Simulation summary

| crystal | symmetry | system | method | remark | result |
|---|---|---|---|---|---|
| H-terminated 4H-SiC(0001) | - | neutral B atom on C's site, surface supercell of 0.98 nm² | RPBE//r²SCAN+rVV10 | r2SCAN+rVV10 missed its lab check | E_seg (layer 6 → layer 2), negative if favorable -0.01 eV; ΔE_seg (L6 → L4), <0 favourable 0.05 eV |
| monoclinic ZrO2 | P21/c | substitutional iron impurity at the zirconium site, charge 0, spin 2, about C1 symmetry, nucleus: Zr with 7 O at 2.04 to 2.27 Å, 3.15 Å from the atom with the most spin | PBEsol on HSE06 geometries | the ground state is unsure | net spin within the atom's Voronoi cell 0.004 electrons |
| SnNbS2 | P63/mmc | r2SCAN structure | PBEsol + Boltzmann transport with a constant mean free path | the same calculation in r2SCAN missed its lab check; the mean Hall coefficient's sign depends on the scattering that is assumed; so anisotropic that a polycrystal's value can lie far from the mean | apparent carrier concentration from the magnitude of the mean Hall coefficient at 295 K 6.99 ×10²² cm⁻³; Hall mobility at 295 K divided by the mean free path in nm 0.351 cm² V⁻¹ s⁻¹ |
| bare (-111) surface of monoclinic HfO2 | - | surface Hf atom (bonded to 5 O, and to F of the adsorbate; 1.0 Å below the adsorbate-free surface's top heavy atom) beside the adsorbed product of the step MoF6 → MoF5* + F*, adsorption density 0.76 nm⁻² | r²SCAN ΔSCF on r²SCAN+rVV10 geometries | its lab check passed, but had no case like this; its calibration, in a metal, may not carry over; the product may have lower forms; less sure for a transition metal in a compound | Hf 4f7/2 BE (vs. E_vac of the adsorbate-free surface, one-point calibration to experiment) 22.12 eV |
| TaN | P-6m2 | substitutional silicon impurity at the nitrogen site | RPBE on r²SCAN geometries | not checked against measurements; may not be converged with the cell's size | solution energy of Si relative to bulk Si and N2 5.13 eV |
| hydroxylated α-Al2O3(0001) surface with 15.3 bridging OH groups per nm² | - | band of the O-H stretch of weakly hydrogen-bonded OH bonded to two Al (3 modes per cell) at the reacting site before the step O-H* + O-HfCl3* → (O)2HfCl2* + HCl (earlier: HfCl4 binds at O-H and loses Cl as HCl), simulation cell of 1.4 nm² | PBEsol | - | mean bond distance of the stretching bonds 0.979 Å |
| diamond cubic Si | Fd-3m | Se on Si's site, charge +2, no free-carrier scattering, 1e20 defects/cm³ | PBEsol (partly with r²SCAN force constants) + T-matrix and Boltzmann transport | the same calculation in r2SCAN missed its lab check on dopants that give free carriers; from a small supercell, whose images affect the defect strongly | lattice thermal conductivity (T = 300 K, boundary mean free path Λb = 20 nm) 12.0 W m⁻¹ K⁻¹; lattice thermal conductivity (T = 300 K, boundary mean free path Λb = 100 nm) 22.2 W m⁻¹ K⁻¹; lattice thermal conductivity (T = 300 K, boundary mean free path Λb = 1000 nm) 36.5 W m⁻¹ K⁻¹ |
| BN | F-43m | O on N's site, in its lowest form at each charge | DD-r²SCAN | not checked against measurements | relaxation volume at charge +1, Fermi level at the top of the valence band 0.4 Å³; relaxation volume ΔV_rel of the +1 charge state, Fermi energy at the conduction band edge 1.0 Å³; dΔE_f/dε for (001) in-plane biaxial strain (positive in tension), q = +1, εF = 0 at the VBM -15 meV/%; strain coefficient of the formation energy for uniaxial stress along [110], tension positive, charge state q = +1, EF = VBM -8 meV/% |
| Al at an Ta site in a-Ta50Si20N30 | - | mean across local environments, one per site | r2SCAN | not checked against measurements; a learned potential made the glass; some hops end in hardly any well; sites were chosen for an easy hop of the host's atom | migration energy for exchange with a neighbouring Ta vacancy 0.62 eV; vacancy-mechanism activation energy referenced to Ta self-diffusion, ΔEm − Eb with Eb positive for attraction -1.58 eV |
| the reaction MoOF4* + Si(CH3)3* → MoOF3* + SiF(CH3)3* on Mo(110) | - | - | harmonic transition-state theory on rev-vdW-DF2 | this method missed its lab check on barriers; only an estimate, as no saddle converged | log10 of the forward rate constant in s⁻¹ at 200 °C, per site at unit coverages 7.7; log10 of the forward rate constant in s⁻¹ at 300 °C, per site at unit coverages 8.8; log10 of the forward rate constant in s⁻¹ at 400 °C, per site at unit coverages 9.5; log₁₀(k_−1/s⁻¹), reverse step, per site with θ = 1 for each reacting adsorbate, T = 300 °C 6.7 |
| amorphous Ga-Zn oxide (Ga:Zn = 1:5) | - | O atom (neighbours Zn at 1.83 Å (which has 3 O), Zn at 1.89 Å (4 O), Zn at 1.94 Å (4 O), Zn at 2.25 Å (5 O); 2.66 Å from the defect) at interstitial H (charge 0; as H on metal; nearest metals Zn at 1.7 Å, Zn at 1.8 Å, Zn at 3.0 Å, Zn at 3.1 Å and Zn at 3.3 Å) | HSE06 on r²SCAN geometries | a learned potential made the glass; this form is never the stable one in HSE06 | s-like net spin within the atom's PAW radius 0.003 electrons; p-orbital spin population in the atom's PAW sphere 0.147 electrons |
| gas-phase dissociative electron attachment e⁻ + SiF2(NHMe) → SiF(NHMe) + F⁻ | - | - | ωB97M-V//ωB97X-D3(BJ) | not checked against measurements | thermochemical onset at 0 K 0.98 eV |
| GaMe3 adsorbed on bare bixbyite In2O3(111) | - | coverage 0.56 per nm², intact | HSE06-D3//r²SCAN+rVV10 | not checked against measurements; at best metastable, as a reacted form is lower in r2SCAN+rVV10 | binding energy to the surface (negative if bound) -1.65 eV |
| an isolated pair of neutral Se and Ir atoms | - | lowest electronic state found, relative to the separate atoms | scalar-relativistic r²SCAN | not checked against measurements; lacks spin-orbit coupling, which matters here | interatomic potential at 1.1 Å 127.3 eV; interatomic potential at 1.2 Å 77.88 eV; interatomic potential at 1.3 Å 46.82 eV; interatomic potential at 1.4 Å 27.21 eV; interatomic potential at 1.5 Å 14.76 eV; interatomic potential at 1.6 Å 6.888 eV |
| a-Ta2O5 with an OH site density of 4.7 sites/nm² | - | inhibitor layer of acetic acid (bound by AcOH + OH* → C2H3O2* + H2O), supercell area of 1.27 nm² | HSE06-D3(BJ)//r²SCAN+rVV10 | r2SCAN+rVV10 missed its lab check on layers' densities and losses; one patch of a glass that a learned potential made; the slab has a lower form | ΔE_rxn per added molecule, 0 → 0.8 nm⁻² -0.61 eV; ΔE_rxn per added molecule, 0.8 → 1.6 nm⁻² -0.54 eV; ΔE_rxn per added molecule, 1.6 → 2.4 nm⁻² -0.22 eV; ΔE_rxn per added molecule, 2.4 → 3.1 nm⁻² -0.09 eV; ΔE_rxn per added molecule, 3.1 → 3.9 nm⁻² -0.05 eV |
| titanium impurity at the CSL Σ3 (112)[1-10] symmetric tilt boundary in face-centred cubic copper | - | solute coverage of one atom per 0.63 nm² | RPBE | only its sign in r2SCAN was checked against measurements | ΔW_sep per solute atom (Rice-Wang), as-cleaved solute site, negative for embrittlement 0.40 eV |
| zinc-blende CdS | F-43m | Y on Cd's site | DD-RSH-CAM | a further charge may be stable; this method missed its lab check | maximum stable charge state, q_max 1 e; q_min (lowest stable charge state) 0.00 e |
| single Bi atom on suspended single-layer 1T-PtSe2 with one V_Se in the top face | - | landing site for approach from below | r²SCAN+rVV10 | - | Bi Bader charge 0.77 e; Hirshfeld spin moment of Bi 0.42 μ_B; total magnetic moment 1 μ_B; shortest Bi–Se interatomic distance 2.63 Å; shortest Bi–Pt interatomic distance 2.74 Å |
| dissociation step *COOH → *CO + *OH on the Al-terminated (001) facet of theta-phase CuAl2 | - | - | harmonic transition-state theory on optB88-vdW//rev-vdW-DF2 | the same calculation in rev-vdW-DF2 missed its lab check on barriers | log₁₀ of the forward rate constant kf (s⁻¹) at 200 °C 9.3; log₁₀ of the forward rate constant kf (s⁻¹) at 300 °C 9.9; log₁₀ of the forward rate constant kf (s⁻¹) at 400 °C 10.3; log₁₀(k_−1/s⁻¹), reverse step, per site with θ = 1 for each reacting adsorbate, T = 300 °C 2.7 |
| Ge-site-doped SiGe (F-43m) with 2.2×10²⁰ In atoms per cm³ (0.926% of that sublattice) | - | ordered alloy, periodically repeated neutral dopants, lattice constants fixed at the undoped r2SCAN values, no SOC | LAK on r²SCAN geometries | the same calculation in HSE06 missed its lab check | theoretical band gap change of the undoped host at the same hole concentration in a jellium background 0.004 eV; optical effective mass for the same hole doping modelled by a uniform neutralising background instead of dopants 0.305 m_0; unscreened plasma frequency ħω_p (undoped host, same hole density, compensating jellium) 0.991 eV |
| amorphous Ga-Zn oxide (Ga:Zn = 5:1) | - | O atom (of those within 4 Å) whose 1s level changes most at an O vacancy (charge +2) | LAK on r²SCAN geometries | such values missed their lab check; a learned potential made the glass; some sites include a lasting rearrangement of the glass | 7-site mean of the magnitude of C_Q = eQV_zz/h for O-17 4.65 MHz; 7-site minimum of the magnitude of C_Q = eQV_zz/h for O-17 3.23 MHz; maximum magnitude of the ¹⁷O quadrupolar coupling constant C_Q over 7 sites 6.00 MHz; ¹⁷O C_Q magnitude std. dev. (1σ, 7 sites) 1.10 MHz |
| gaseous CpH | - | 10 Pa in 100 Pa of N2 | unimolecular rate theory on PBE0-D3(BJ) | the same calculation in ωB97M-V missed its lab check on main-group rates; faster routes may be missing | log10 of the upper-bound overall first-order rate of one-step unimolecular decomposition in s⁻¹ at 100 °C -29.1; log10 of the upper-bound overall first-order rate of one-step unimolecular decomposition in s⁻¹ at 200 °C -19.3; log10 of the upper-bound overall first-order rate of one-step unimolecular decomposition in s⁻¹ at 300 °C -12.9; log10 of the upper-bound overall first-order rate of one-step unimolecular decomposition in s⁻¹ at 400 °C -8.4; minimum possible temperature for the overall single-step unimolecular decomposition rate to reach 0.01 s⁻¹ 625 °C |
| 4H-SiC | P63mc | fluorine interstitial defect neighboring an oxygen interstitial defect, 4H polytype, charge 0, spin 1/2, about Cs symmetry, nucleus: Si with 1 O at 1.76 Å and 4 C at 1.83 to 2.22 Å, 2.22 Å from the atom with the most spin | r²SCAN on HSE06 geometries | this charge is never the stable one | net spin within the atom's Voronoi cell 0.019 electrons |
| bcc Mo(110) / 7.5 N atoms per nm² / CsCl-type NiAl(110) junction | - | bottom-to-top order, 9:6 surface-cell match, maximum strain 2.5%, 16° twist between close-packed rows of successive crystals | PBEsol | the same calculation in r2SCAN missed its lab check; an idealized interface; the parted faces rebuild; a lower structure may exist | smallest work of separation among the possible fracture planes 2.64 J m-2 |